We ran r2SCAN+rVV10 on SrMoO₄(101) covered by Ag(111), lattice match 3 (remark: this method failed a lab check: work of separation) and found that its ideal work of separation is 0.524 J/m². We ran r2SCAN+rVV10 with HSE06 band edges on CsAuCl₃(112) deposited on InP(110) and found that its valence band offset Ev(CsAuCl₃) − Ev(InP) is -0.881 eV and its conduction band offset Ec(CsAuCl₃) − Ec(InP) is -1.42 eV. When P63/mcm Nb5N6(10-12) on P41212 SiO2(100) is calculated with r2SCAN+rVV10, the minimum atom–atom distance between film and substrate is 1.68 Å. We ran r2SCAN+rVV10 on an Au(111)/CaO(001) (rock salt structure) stack (remark: this method failed a lab check: a work of adhesion's change between two substrates) and found that its ideal work of separation is 0.870 J/m², its W_adh (upper limit 2 × metal surface energy) is 0.867 J/m² and its Young's contact angle is 107 °. When GaAs(110) deposited on AlGaAs₂(100) [zincblende (110)] is calculated with r2SCAN+rVV10 with HSE06 band edges, the valence band offset Ev(GaAs) − Ev(AlGaAs₂) is 0.302 eV and the conduction band offset Ec(GaAs) − Ec(AlGaAs₂) is -0.142 eV. Experimentally, the interface of GaAs with Al0.5Ga0.5As has a valence band offset of 0.21 eV (in size, optical). When orthorhombic CoGaGe₂ (space group Cmcm) is calculated with r2SCAN meta-GGA, the modulus of rigidity (G) is 56 GPa and the Young's modulus of elasticity is 144 GPa. We ran r2SCAN with HSE06 band edges on the YSb/AlGaSb₂(001) contact (remark: this method failed a lab check: a barrier's change between two contacts on one III–V crystal; this method failed a lab check: a barrier's change between two nitrides or other such compounds on Si or Ge) and found that its n-type Schottky barrier is 0.853 eV and its p-type Schottky barrier is -0.00469 eV. We ran r2SCAN+rVV10 on Fd-3m Si(100) on C2/c Li3TaO4(001) and found that its ideal work of separation is 0.972 J/m², its minimum atom–atom distance between film and substrate is 1.68 Å and its dipole potential step across the interface is 1.38 eV. When orthorhombic Zn₂SnSiN₄ (space group Pmn2₁) is calculated with r2SCAN meta-GGA, the bulk modulus K is 181 GPa. We ran r2SCAN+rVV10 on AcBr₃(101̄1) covered by TiN(100) (remark: this method failed a lab check: work of separation) and found that its ideal work of separation is 0.308 J/m². We ran r2SCAN+rVV10 on Fm-3m CaSe(100) on P-31m CdAs2O6(10-12) and found that its ideal work of separation is 0.872 J/m², its minimum atom–atom distance between film and substrate is 2.22 Å and its dipole potential step across the interface is -1.21 eV. We ran r2SCAN+rVV10 with HSE06 band edges on a hexagonal NbN(101̄1)/cubic La₂O₃(110) stack (remark: this method failed a lab check: a barrier's change between two metals on one substrate) and found that its n-type Schottky barrier is 0.599 eV and its p-type Schottky barrier is 4.31 eV. When Ge(110) covered by Lu₂Ti₂O₇(110) is calculated with r2SCAN+rVV10, the ideal work of separation is 0.856 J/m², the minimum atom–atom distance between film and substrate is 1.94 Å and the dipole potential step across the interface is -1.21 eV. We ran r2SCAN+rVV10 on InSb(110) covered by LaNi₂(111), lattice match 2 and found that its minimum atom–atom distance between film and substrate is 2.46 Å and its dipole potential step across the interface is -1.25 eV. When InS(010) covered by BaF₂(111) is calculated with r2SCAN+rVV10, the ideal work of separation is 0.610 J/m², the minimum atom–atom distance between film and substrate is 2.18 Å and the dipole potential step across the interface is -3.39 eV. We ran r2SCAN with HSE06 band edges on Pd₃Ni on amorphous ZrO₂ (remark: a learned potential made the glass; doubtful) and found that its p-type Schottky barrier is 3.07 eV.